compound  space group  case  method  remark  result
HfO4Zr  Pc, No. 7  (La_{Zr}–Y_{Hf}) defect complex, alloy with ordered site occupancy  HSE06 hybrid DFT  -  binding energy (E_F at midgap, > 0 is attractive) -0.10 eV; binding energy (E_F at the CBM, > 0 is attractive) -0.10 eV; binding energy (neutral pair from neutral constituents, > 0 is attractive) 0.71 eV
orthorhombic N5Ta3  -  Si_{Ta} defect, 8f site at (0, 0.13, 0.56)  DD-RSH-CAM  -  triple donor level (3+/2+) above E_v 1.24 eV; triple donor level (3+/2+) below E_c 1.11 eV; transition level (2+/−) above E_v 1.28 eV; transition level (2+/−) below E_c 1.07 eV
anatase O2Ti  I4_1/amd, No. 141  V_{Ti} defect  r2SCAN meta-GGA  the host may rearrange around v_Ti(0)  metastable acceptor level (0/−) above E_v 1.36 eV
TlSmSe2  R-3m  (10-110) surface, ending in Se over TlSm, from the bulk band edges  r2SCAN+rVV10  4f levels left out  ionization potential 4.5 eV